Simulation summary

Crystal	Space group	System	Method	Remark	Result
Nb5Mo	Cmmm	-	GGA-PBEsol	without LO-TO splitting	highest-frequency Γ mode without LO–TO splitting 236 cm^-1
Zr2CN	P3m1	-	optB88-vdW	-	electronic DOS in a window of about ±0.4 eV centered on the Fermi energy 0.254 states/eV per atom
Si2TeS3	C2	-	GGA-PBEsol	-	formation energy from the elements -0.5 eV/atom
TaV2MoP4	Pmm2	-	LDA	-	volume 14 A^3/atom
Ir2CuZn	C2/m	-	PET-OMat-S (machine-learned potential)	-	frequency of the lowest Γ-point optical mode (negative values denote imaginary frequencies) 85.68 cm^-1
ZnGa2STe2Se	P1	biaxial ε∥ = +0.8%, (100) plane	GGA-PBEsol	without LO-TO splitting	highest-frequency Γ mode without LO–TO splitting 310 cm^-1
Hg2Zn2SSe3	R3m	-	MACE-MPA-0 (machine-learned potential)	without LO-TO splitting	highest-frequency Γ mode without LO–TO splitting 260 cm^-1
Ir5Pt	Cmmm	-	r²SCAN	-	frequency of the lowest Γ-point optical mode (negative values denote imaginary frequencies) 110.8 cm^-1
LiNbIrGa	F-43m	-	r²SCAN	-	formation energy from the elements -0.7 eV/atom
Cd5HgS5Se	P3m1	-	PET-MAD-S 1.6 (machine-learned potential)	without LO-TO splitting	highest-frequency Γ mode without LO–TO splitting 296 cm^-1
WMoGe2Si2	Cm	-	GGA-PBEsol	-	frequency of the lowest Γ-point optical mode (negative values denote imaginary frequencies) 138.4 cm^-1; electron-phonon coupling constant λ 0.120; electronic MFP λe (T = 300 K) 24.45 nm
GaBr2 (gallium(II) bromide)	C2/m	-	HSE06+D3(BJ)	-	Γ-point frequency of the computational cell's topmost phonon branch 324.4 cm^-1